First-principles data

[r2SCAN+rVV10] InGe₆Te₈ (#148): plasma frequency ω_p = 1.31 eV, rms electron group velocity at E_F = 1.96 ×10⁵ m/s, interconnect figure of merit ρλ = 59.9 ×10⁻¹⁶ Ω m², plasma frequency along the direction where it is lowest = 1.23 eV, ħω_p (max) = 1.47 eV, figure of merit ρλ along the optimal transport axis = 50.8 ×10⁻¹⁶ Ω m²